{"formula": "α-quartz SiO2", "sg": "P3221", "case": "As on Si's site next to Mg on Si's site, charge 0, spin 1/2, about C1 symmetry, nucleus: O with 2 Si at 1.61 to 1.62 Å, 2.62 Å from the atom with the most spin", "xc": "HSE06", "remark": "HSE06, which gave the structure, may spread the hole too far", "¹⁷O isotropic hyperfine coupling constant [MHz]": -7.47, "A_dip(¹⁷O) (A∥ = A_iso + 2A_dip) [MHz]": -2.78, "e²qQ/h for ¹⁷O [MHz]": -5.29, "asymmetry parameter of the electric-field-gradient (EFG) tensor": 0.24, "Voronoi spin population of the atom [electrons]": 0.015, "spin-up minus spin-down s occupation in the atom's PAW sphere [electrons]": 0.001}
{"formula": "m-HfO2", "case": "point defect C_i, charge +3, spin 1/2, about C1 symmetry, nucleus: O with 1 C at 1.39 Å and 3 Hf at 2.24 to 2.30 Å, 1.39 Å from the atom with the most spin", "xc": "DD-PBE0 on HSE06 geometries", "remark": "this charge is never the stable one", "¹⁷O isotropic hyperfine coupling constant [MHz]": -22.8, "A_dip(¹⁷O) (A∥ = A_iso + 2A_dip) [MHz]": -13.4, "e²qQ/h for ¹⁷O [MHz]": -7.52, "Voronoi spin population of the atom [electrons]": 0.072}